DFT results

Formula; Space group; Theory; Result
monoclinic Ni₃Co₄Tm₃B₂; C2/m; GGA-PBE; "density 10.14 g/cm3; density of states at the Fermi level 0.66 per eV per atom"
LiLa2RuO6; P21/c; r²SCAN; "density 6.51 g/cm3; energy above the lowest-energy combination of other phases -51 meV per atom; cohesive energy of the solid 5.99 eV atom⁻¹"